DFT results

At the r2SCAN+D4 level, monoclinic HgNO$_{2}$ (mercurous nitrite) (P2$_{1}$/c) shows a net spin moment of 0.00 μB/atom.